We ran r2SCAN on Cu₃In₂ (P3̄m1) (on the lattice of Ag3In2) and found that its out-of-plane (c-axis) ρλ product is 16.54 10⁻¹⁶ Ω m².

When TaPdGe (P6₃mc) is calculated with r2SCAN, the out-of-plane (c-axis) ρλ product is 11.78 10⁻¹⁶ Ω m².

We ran PBEsol on BaZn2Ge2 (Fmmm) (remark: doubtful: it relaxed to a cell whose proportions differ from the given one's by over 8%) and found that its out-of-plane (c-axis) ρλ product is 42.10 10⁻¹⁶ Ω m².

When AuIn₂ (P4/nmm) is calculated with r2SCAN, the out-of-plane (c-axis) ρλ product is 11.05 10⁻¹⁶ Ω m².

When AgLaCu (P4/nmm) is calculated with r2SCAN (remark: doubtful), the out-of-plane (c-axis) ρλ product is 22.15 10⁻¹⁶ Ω m².

We ran r2SCAN on Ti₄AuAg (P4/mmm) and found that its out-of-plane (c-axis) ρλ product is 14.90 10⁻¹⁶ Ω m².

We ran r2SCAN on Hf4MoPd (P4/mmm) and found that its out-of-plane (c-axis) ρλ product is 16.52 10⁻¹⁶ Ω m².

We ran r2SCAN on MgTaGe (P4/nmm) and found that its out-of-plane (c-axis) ρλ product is 95.90 10⁻¹⁶ Ω m².

We ran PBEsol on ScPt₂Sn (P4/mmm) and found that its out-of-plane (c-axis) ρλ product is 7.717 10⁻¹⁶ Ω m².

We ran r2SCAN on Ta₂W₂Ag (I4/mmm) (on the lattice of Ta2W2Ru) and found that its out-of-plane (c-axis) ρλ product is 17.73 10⁻¹⁶ Ω m².

We ran r2SCAN on Ti₂PtAuIn₂ (P6̄m2) and found that its out-of-plane (c-axis) ρλ product is 5.012 10⁻¹⁶ Ω m².

When Y₃RhZn₂ (P4/mmm) is calculated with r2SCAN, the out-of-plane (c-axis) ρλ product is 20.36 10⁻¹⁶ Ω m².